AuInAs₂ in No. 10
functional: DFT (r2SCAN)
volume: 22 Å³/atom

CsCmPo₂ in No. 166
functional: r²SCAN+rVV10
hole mass (in the ab plane): 0.41 m_e
hole mass (along c): 2.8 m_e

CuMnVS₄ in No. 74
functional: DFT (r2SCAN)
net moment: 0.7 μB/atom

La₂NiIr in No. 38
functional: DFT (r2SCAN)
bulk modulus: 75 GPa

BiAuO₂ in No. 12
functional: DFT (r2SCAN)
electron density of states mass: 0.34 m_e
effective density of conduction states at 300 K: 5e+18 per cm³
distance to the next conduction band: 1.34 eV
hole mass: 2.0 m_e
hole density of states mass: 7.4 m_e
effective density of valence states at 300 K: 5e+20 per cm³

NaAlSeS in No. 9
functional: DFT (r2SCAN)
mean Bader charge (Na): 0.86 e
mean Bader charge (Al): 2.30 e
mean Bader charge (Se): -1.55 e
mean Bader charge (S): -1.61 e

K₂Cr₃Cl₂F₆ in No. 14
functional: r²SCAN+U
electron density of states mass: 7.3 m_e
effective density of conduction states at 300 K: 5e+20 per cm³
distance to the next conduction band of its spin: 0.00 eV
hole density of states mass: 19 m_e
effective density of valence states at 300 K: 2.2e+21 per cm³
distance to the next valence band of its spin: 0.00 eV

MgRhAs in No. 189
functional: DFT (r2SCAN)
nearest neighbours (Rh–As): 2.50 Å
nearest neighbours (Mg–As): 2.75 Å

C₁₅H₁₅ClO₆ in No. 4
functional: r²SCAN+rVV10
distance to the next valence band: 0.00 eV

Pr₅As₂O₁₀Cl in No. 12
functional: r²SCAN shifted to the HSE06 gap
refractive index at 589 nm (at 7° from c): 1.99
refractive index at 589 nm (along b): 2.04
refractive index at 589 nm (nearly perpendicular to the bc plane): 2.07

EuCo₃O₆ in No. 12
functional: r²SCAN+U
volume: 11 Å³/atom

Dy₄FeGa₁₂ in No. 229
functional: DFT (r2SCAN)
site moments without 4f moments (Fe): 2.35 μB